single Pd atom on freestanding pristine monolayer WSe2 in the 1H phase, where it lands by r²SCAN+rVV10 -> net Bader charge of Pd 0.05 e, local magnetic moment on the Pd atom from Hirshfeld partitioning 0.00 μB, net spin moment 0 μB, shortest Pd–Se distance d_min 2.42 Å, shortest Pd–W distance d_min 2.91 Å
amorphous GeSe2 network, reaction Se-Se + HF → Se-F + H-Se of one molecule with one Se-Se bond, at one 2.31 Å bond picked as typical, with the attacked Se bonded to 1 Se and 1 Ge, and the leaving Se to 1 Se and 1 Ge at an angle of 100° to the bond by r²SCAN+rVV10 (remark: a learned potential made the glass; the attacked bond doesn't fully break) -> ZPE correction to the barrier measured from the separated reactants (free gas and empty glass) -0.04 eV, ZPE correction to the reaction energy (from the gas-phase molecule and pristine glass) -0.03 eV